Li7Mg6 (R-3m) by r2SCAN => B0 25 GPa
YZrNi8B2 (P6/mmm) by r2SCAN => B0 189 GPa
WIr2 (Immm) by r2SCAN => B0 366 GPa
HgCdTe2 (C2/m) by r2SCAN => B0 20 GPa
PuPd8 (I4/mmm) by r2SCAN => B0 165 GPa
Ti3Pd4 (Cmcm) by r2SCAN => B0 167 GPa
Cd3Se2S (Cmc21) by r²SCAN+rVV10 => B0 57 GPa
Tl2MgSiSe4 (I-42m) by r²SCAN+rVV10 => B0 33 GPa
SrCu2Zn9 (I41/amd) by r2SCAN => B0 86 GPa
Ca2Ti3O8 (C2/m) by r2SCAN => B0 141 GPa
KZnAs (P63/mmc) by r2SCAN => B0 36 GPa
TmNi2Si2 (I4/mmm) by r2SCAN => B0 152 GPa
CsBF4 (cesium tetrafluoroborate) (Pnma) by r2SCAN => B0 16 GPa
Ti3Mn (Fm-3m) by r2SCAN => B0 90 GPa
Pb3SnSe4 (Pm-3m) by r²SCAN+rVV10 => B0 55 GPa
Sr3Ga5 (P63/mmc) by r2SCAN => B0 44 GPa